{"formula": "polar orthorhombic Hf₀.₅Zr₀.₅O₂ (space group 29) with cation-site Mg at 3.12% and compensating O vacancies on 1.56% of the O sublattice", "case": "clamped to the polar phase's (111) plane at -2% biaxial strain, in its own lowest orientation, one quasi-random Zr16Hf15MgO63 cell", "xc": "r2SCAN+rVV10", "Q_Bader(Mg), mean [e]": 1.77, "Q_Bader(Hf), mean [e]": 2.72, "Q_Bader(Zr), mean [e]": 2.69, "Q_Bader(O), mean [e]": -1.36}
{"formula": "tetragonal (P42/nmc) HfO2 with Mg on 3.12% of the cation sites and compensating vacancies on 1.56% of the O sites", "case": "clamped to the polar phase's (111) plane at +2% biaxial strain, in its own lowest orientation, one quasi-random Hf31MgO63 cell", "xc": "r2SCAN+rVV10", "remark": "the tetragonal cell is distorted, and is tetragonal only on average", "Q_Bader(Mg), mean [e]": 1.77, "Q_Bader(Hf), mean [e]": 2.73, "Q_Bader(O), mean [e]": -1.37}